formula	system	method	remark	result
α-cristobalite SiO2(101) surface with 4.9 NH2 groups per nm²	etch step (*O)2SiF2 + HF(g) + H2O(g) → (*O)SiF3 + *OH + H2O(g) (HF breaking the Si-O back bond, with H2O as the proton's relay; once the site has reacted with 1 HF), 1.63 nm² slab model	r2SCAN+rVV10	the surface is metastable, as it has a lower form	change in outward dipole moment per cell after the reaction step and removal of any gaseous product, relative to the surface before the step -0.01 e Å
Si(001)-2×1 topped by a layer of Ge and otherwise clean	reaction SiHCl* → SiCl* + H* (decomposition of an adsorbed fragment; the group's H moves to a surface Ge atom that is two bonds from its site) bridging the two atoms of one dimer (Ge and Ge), lateral cell size 2.36 nm²	r2SCAN+rVV10	-	change in outward electric dipole moment per cell on forming the activated complex from the unreacted surface -0.11 e Å; Hirshfeld charge Q_Hirsh (reacting Ge, TS) 0.06 e; Hirshfeld charge Q_Hirsh (reacting Si, TS) 0.16 e; Hirshfeld charge Q_Hirsh (reacting H, TS) -0.07 e; change in the cell's outward dipole with the products adsorbed, from the surface before the step -0.12 e Å